Simulation summary

Hg2STe in R3m by DFT (LDA) -> electronic DOS in a window of about ±0.2 eV centered on the Fermi energy 0.092 states/eV per atom